orthorhombic Ga₂InAs₃ (0 1 0) (space group Cmc2₁, no. 36), thickness t = 7.1 Å / HSE06@PBE / electron affinity (EA) 3.61 eV
KScO2 (space group R-3m), (11-20) surface, 4.8 Å film / DFT (PBEsol) / electron affinity (EA) 0.70 eV
monoclinic ordered SnS₁.₅Se₀.₅ (space group Pm, no. 6), 2D form, layer count 2 / PBE+D3(BJ) / electron affinity (EA) 5.43 eV
Si₃H, 2D form, Br substitution at the outermost H sites / DFT (LDA) / electron affinity (EA) 4.76 eV
HfSiO4 (space group I41/amd), (110) surface, 11.7 Å film / DFT (r2SCAN) / electron affinity (EA) 3.07 eV
rhombohedral MoSeTe (space group R3m, no. 160), 2D form, layer count 3 / DFT (r2SCAN) (remark: doubtful) / electron affinity (EA) 3.42 eV
trigonal copper indium oxide (CuInO₂) (space group P3m1, no. 156), (112̄0) slab, thickness t = 5.2 Å / PBE+D3(BJ) / electron affinity (EA) 4.57 eV
Ge3H, sheet, with F for the outermost H / MS2 / electron affinity (EA) 6.68 eV
SbAsO4, sheet / DFT (LDA) / electron affinity (EA) 3.24 eV
trigonal ZnCd₂S₂Se (112̄0) (space group P3m1, no. 156), thickness t = 8.3 Å / DFT (PBEsol) / electron affinity (EA) 4.29 eV
trigonal PtCs₂C₂ (112̄0) (space group P3̄m1, no. 164), thickness t = 8.6 Å / LAK / electron affinity (EA) 1.50 eV
rhombohedral nickel dibromide (NiBr₂) (space group R3̄m, no. 166), 2D form, layer count 2 / rVV10 / electron affinity (EA) 5.42 eV
trigonal YLa₃O₆ (112̄0) (space group P3m1, no. 156), thickness t = 5.8 Å / r2SCAN+rVV10 / electron affinity (EA) 1.05 eV
RbAuI3 (space group C2/m), (100) surface, 11.7 Å film / SCAN / electron affinity (EA) 4.34 eV
CsKSiF6 (space group F-43m), (110) surface, 9.1 Å film / DFT (PBEsol) / electron affinity (EA) 1.38 eV
quartz (silicon dioxide) (space group P3₁21, no. 152), (0001) slab, thickness t = 5.4 Å / DFT (PBEsol) / electron affinity (EA) 4.74 eV; vs expt.: SiO2 (amorphous): electron affinity 0.9 eV (300 K, approximate)